| compound | case | functional | remark | result |
|---|---|---|---|---|
| bare tetragonal SrTiO3(001), SrO-ended | ordered monolayer of the carboxylic acid C13H26O2 (R-COOH → RCOO* + H*, R = dodecyl, H* on a surface anion), molecules packed at 3.3 per nm², 1 to a cell | r2SCAN+rVV10 on rev-vdW-DF2 geometries | not checked against measurements | reaction energy per molecule relative to the uncoated surface and gas-phase molecules (negative = favorable) -3.38 eV |
| unmodified aluminum (111) | ordered monolayer of the phosphonic acid C12H24F3O3P (R-PO(OH)2 → RPO3H* + ½ H2, R = 12,12,12-trifluorododecyl), molecules packed at 3.63 per nm², 1 to a cell | optB88-vdW on rev-vdW-DF2 geometries | not checked against measurements; a thicker slab binds a little more weakly | reaction energy per molecule relative to the uncoated surface and gas-phase molecules (negative = favorable) -4.09 eV |
| bare rutile SnO2(110) | ordered monolayer of the phosphonic acid C6H7O3P (R-PO(OH)2 → RPO3H* + H*, R = phenyl, H* on a surface anion), molecules packed at 2.33 per nm², 1 to a cell | optB88-vdW on rev-vdW-DF2 geometries | not checked against measurements; sensitive to the slab's thickness; protons moved, so the layer isn't quite the equation's product | reaction energy per molecule relative to the uncoated surface and gas-phase molecules (negative = favorable) -4.10 eV |
| adsorbate-free GaN(10-10) | ordered monolayer of the carboxylic acid C12H24O3 (R-COOH → RCOO* + H*, R = 11-hydroxyundecyl, H* on a surface anion), molecules packed at 4.06 per nm², 2 to a cell | rev-vdW-DF2 | not checked against measurements | reaction energy per molecule relative to the uncoated surface and gas-phase molecules (negative = favorable) -3.98 eV; energy change per unit area on reaction of the gas with the uncoated surface (negative if energy is released) -16.1 eV/nm² |
| pristine (101) face of TiO2 in the anatase structure | ordered monolayer of the carboxylic acid C7HF5O2 (R-COOH → RCOO* + H*, R = pentafluorophenyl, H* on a surface anion), molecules packed at 2.07 per nm², 2 to a cell | optB88-vdW on rev-vdW-DF2 geometries | not checked against measurements | reaction energy per molecule relative to the uncoated surface and gas-phase molecules (negative = favorable) -1.92 eV |
| bare CoSi2(111), ending in a Si-Co-Si trilayer | ordered monolayer of the thiol C4H10S (R-SH → RS* + ½ H2, R = butyl), molecules packed at 3.28 per nm², 2 to a cell | rev-vdW-DF2 | not checked against measurements | reaction energy per molecule relative to the uncoated surface and gas-phase molecules (negative = favorable) -1.69 eV; energy change per unit area on reaction of the gas with the uncoated surface (negative if energy is released) -5.5 eV/nm²; work function of the unfunctionalized surface 5.32 eV |